{"formula": "bare m-ZrO2(-111) surface", "case": "surface Zr atom (bonded to 5 O, and to O of the adsorbate; 1.1 Å below the adsorbate-free surface's top heavy atom) beside intact adsorbed EtCOOH, coverage = 0.75/nm2", "xc": "HSE06 ΔSCF on r²SCAN+rVV10 geometries", "remark": "its lab check passed, but had no case like this; at best metastable, as a reacted form is lower; a bond of the surface opens; less sure for a transition metal in a compound", "core-level Zr 3d5/2 binding-energy shift (relative to the substrate's own line) [eV]": -0.10}